Simulation summary

Sr2HfS4 in I4/mmm was studied in DFT (LDA) (remark: doubtful: the gap is so narrow that the bands may be inverted), where its effective mass of electrons equals 0.21 mₑ.